Calculated properties

crystal  space group  case  functional  result
cubic Ti$_{6}$IrSb  Pm$\bar{3}$  193Ir Mössbauer resonance  r²SCAN  Ir quadrupole splitting -0.07 mm/s; electric field gradient V$_{zz}$ at Ir -0.47 ×10²¹ V/m²; iridium electric field gradient (EFG) asymmetry parameter 0.37
tetragonal LaNiIrSn$_{2}$  P4/nmm  193Ir Mössbauer resonance  r²SCAN  Ir quadrupole splitting -0.56 mm/s; electric field gradient V$_{zz}$ at Ir -3.61 ×10²¹ V/m²; iridium electric field gradient (EFG) asymmetry parameter 0.00
tetragonal AuIn$_{2}$Se$_{4}$  I$\bar{4}$  197Au Mössbauer resonance  r²SCAN+rVV10  Au quadrupole splitting -0.16 mm/s; electric field gradient V$_{zz}$ at Au -1.53 ×10²¹ V/m²; gold electric field gradient (EFG) asymmetry parameter 0.00
IrPtSn2  P-3m1  193Ir Mössbauer spectrum  r²SCAN  Ir quadrupole splitting -3.78 mm/s; electric field gradient V$_{zz}$ at Ir -24.5 ×10²¹ V/m²; iridium electric field gradient (EFG) asymmetry parameter 0.00
hexagonal MgAuZn  P6$_{3}$/mmc  197Au Mössbauer resonance  r²SCAN  Au quadrupole splitting 2.12 mm/s; electric field gradient V$_{zz}$ at Au 20.0 ×10²¹ V/m²; gold electric field gradient (EFG) asymmetry parameter 0.00
BaIrZnAl2  P4/mmm  193Ir Mössbauer spectrum  r²SCAN  Ir quadrupole splitting -0.41 mm/s; electric field gradient V$_{zz}$ at Ir -2.65 ×10²¹ V/m²; iridium electric field gradient (EFG) asymmetry parameter 0.00
monoclinic Li$_{5}$IrO$_{6}$  C2/m  193Ir Mössbauer resonance  r²SCAN  Ir quadrupole splitting 0.79 mm/s; electric field gradient V$_{zz}$ at Ir 5.10 ×10²¹ V/m²; iridium electric field gradient (EFG) asymmetry parameter 0.18
Au4GaGe  P4/mmm  197Au Mössbauer spectrum  r²SCAN  Au quadrupole splitting -0.19 mm/s; electric field gradient V$_{zz}$ at Au -1.67 ×10²¹ V/m²; gold electric field gradient (EFG) asymmetry parameter 0.69
monoclinic La$_{8}$IrPt$_{2}$  C2/m  193Ir Mössbauer resonance  r²SCAN  Ir quadrupole splitting -2.70 mm/s; electric field gradient V$_{zz}$ at Ir -16.8 ×10²¹ V/m²; iridium electric field gradient (EFG) asymmetry parameter 0.52
orthorhombic Ca$_{2}$AuGa  Amm2  197Au Mössbauer resonance  r²SCAN  Au quadrupole splitting -3.38 mm/s; electric field gradient V$_{zz}$ at Au -28.4 ×10²¹ V/m²; gold electric field gradient (EFG) asymmetry parameter 0.87
monoclinic Sr$_{3}$IrAu  C2/m  193Ir Mössbauer resonance  r²SCAN  Ir quadrupole splitting 0.96 mm/s; electric field gradient V$_{zz}$ at Ir 5.72 ×10²¹ V/m²; iridium electric field gradient (EFG) asymmetry parameter 0.76
orthorhombic ScIrSn$_{2}$  Cmcm  193Ir Mössbauer resonance  r²SCAN  Ir quadrupole splitting 1.98 mm/s; electric field gradient V$_{zz}$ at Ir 12.6 ×10²¹ V/m²; iridium electric field gradient (EFG) asymmetry parameter 0.35
tetragonal SrMgAu$_{2}$Zn  I$\bar{4}$m2  197Au Mössbauer resonance  r²SCAN  Au quadrupole splitting -1.86 mm/s; electric field gradient V$_{zz}$ at Au -16.5 ×10²¹ V/m²; gold electric field gradient (EFG) asymmetry parameter 0.63
orthorhombic Sc$_{8}$IrIn$_{2}$  Immm  193Ir Mössbauer resonance  r²SCAN  Ir quadrupole splitting -4.18 mm/s; electric field gradient V$_{zz}$ at Ir -25.0 ×10²¹ V/m²; iridium electric field gradient (EFG) asymmetry parameter 0.72
Ir2TiAl  I4/mmm  193Ir Mössbauer spectrum  r²SCAN  Ir quadrupole splitting 1.93 mm/s; electric field gradient V$_{zz}$ at Ir 12.5 ×10²¹ V/m²; iridium electric field gradient (EFG) asymmetry parameter 0.00
monoclinic Mg$_{2}$Pd$_{2}$Au  C2/m  197Au Mössbauer resonance  r²SCAN  Au quadrupole splitting 1.79 mm/s; electric field gradient V$_{zz}$ at Au 15.7 ×10²¹ V/m²; gold electric field gradient (EFG) asymmetry parameter 0.69
tetragonal BiPdIrO$_{6}$  P4$_{2}$nm  193Ir Mössbauer resonance  r²SCAN  Ir quadrupole splitting 3.84 mm/s; electric field gradient V$_{zz}$ at Ir 22.5 ×10²¹ V/m²; iridium electric field gradient (EFG) asymmetry parameter 0.83
orthorhombic Ca$_{3}$Ir$_{2}$Al$_{2}$  Pbcm  193Ir Mössbauer resonance  r²SCAN  Ir quadrupole splitting -4.65 mm/s; electric field gradient V$_{zz}$ at Ir -28.1 ×10²¹ V/m²; iridium electric field gradient (EFG) asymmetry parameter 0.67
Zr2IrGe2  P4/mbm  193Ir Mössbauer spectrum  r²SCAN  Ir quadrupole splitting -2.14 mm/s; electric field gradient V$_{zz}$ at Ir -13.9 ×10²¹ V/m²; iridium electric field gradient (EFG) asymmetry parameter 0.00
BaAu  Cmcm  197Au Mössbauer spectrum  r²SCAN  Au quadrupole splitting 1.07 mm/s; electric field gradient V$_{zz}$ at Au 9.43 ×10²¹ V/m²; gold electric field gradient (EFG) asymmetry parameter 0.64
monoclinic AuBiAs$_{2}$  C2/m  197Au Mössbauer resonance  r²SCAN  Au quadrupole splitting -2.20 mm/s; electric field gradient V$_{zz}$ at Au -18.6 ×10²¹ V/m²; gold electric field gradient (EFG) asymmetry parameter 0.83
orthorhombic HfPt$_{2}$Au  Pmmn  197Au Mössbauer resonance  r²SCAN  Au quadrupole splitting 1.98 mm/s; electric field gradient V$_{zz}$ at Au 18.6 ×10²¹ V/m²; gold electric field gradient (EFG) asymmetry parameter 0.20
orthorhombic La$_{3}$AuSi$_{3}$  Imm2  197Au Mössbauer resonance  r²SCAN  Au quadrupole splitting 3.86 mm/s; electric field gradient V$_{zz}$ at Au 36.4 ×10²¹ V/m²; gold electric field gradient (EFG) asymmetry parameter 0.01
tetragonal ErAu$_{4}$  I4/m  197Au Mössbauer resonance  r²SCAN  Au quadrupole splitting -0.92 mm/s; electric field gradient V$_{zz}$ at Au -8.13 ×10²¹ V/m²; gold electric field gradient (EFG) asymmetry parameter 0.64
tetragonal Rh$_{4}$Cu$_{15}$Au  P4/mmm  197Au Mössbauer resonance  r²SCAN  Au quadrupole splitting -0.01 mm/s
tetragonal Sr$_{2}$RhIrSi$_{2}$  P$\bar{4}$m2  193Ir Mössbauer resonance  r²SCAN+rVV10  Ir quadrupole splitting 1.13 mm/s; electric field gradient V$_{zz}$ at Ir 7.33 ×10²¹ V/m²; iridium electric field gradient (EFG) asymmetry parameter 0.00
monoclinic CoIrBi$_{6}$  C2/m  193Ir Mössbauer resonance  r²SCAN+rVV10  Ir quadrupole splitting -0.39 mm/s; electric field gradient V$_{zz}$ at Ir -2.48 ×10²¹ V/m²; iridium electric field gradient (EFG) asymmetry parameter 0.31
AuGaSn2  R3m  197Au Mössbauer spectrum  r²SCAN  Au quadrupole splitting 0.14 mm/s; electric field gradient V$_{zz}$ at Au 1.29 ×10²¹ V/m²; gold electric field gradient (EFG) asymmetry parameter 0.00
monoclinic La$_{2}$AuAl$_{2}$  C2/m  197Au Mössbauer resonance  r²SCAN  Au quadrupole splitting 1.58 mm/s; electric field gradient V$_{zz}$ at Au 14.5 ×10²¹ V/m²; gold electric field gradient (EFG) asymmetry parameter 0.42
AuMnNNi2  P4/mmm, tetragonal  197Au Mössbauer effect  r²SCAN  Au quadrupole splitting -0.49 mm/s; electric field gradient V$_{zz}$ at Au -4.62 ×10²¹ V/m²; gold electric field gradient (EFG) asymmetry parameter 0.18
monoclinic Ag$_{3}$AuI$_{8}$  C2/m  197Au Mössbauer resonance  r²SCAN+rVV10  Au quadrupole splitting 0.38 mm/s; electric field gradient V$_{zz}$ at Au 3.61 ×10²¹ V/m²; gold electric field gradient (EFG) asymmetry parameter 0.11
monoclinic AlIrCl$_{6}$  C2  193Ir Mössbauer resonance  r²SCAN+rVV10  Ir quadrupole splitting 0.06 mm/s; electric field gradient V$_{zz}$ at Ir 0.34 ×10²¹ V/m²; iridium electric field gradient (EFG) asymmetry parameter 0.80